Computed values

DFT (r2SCAN) run on UO2F2, Se substituting for F in a sheet, 1 in 14 (remark: doubtful: the result may have an error that comes from the set-up or the analysis) finished: EA = 7.27 eV
hybrid DFT (HSE06) run on In2AlPAs2 [I-4m2], (100) surface, 4.2 Å film finished: EA = 3.35 eV
PBEsol+D3 run on SrAu2SnS4 [I222], (010) surface, 19.0 Å film finished: EA = 4.06 eV
DFT-PBEsol run on YNbO4 (yttrium niobium oxide) [No. 13], (010)-oriented surface, film thickness 5.4 Å finished: EA = 3.10 eV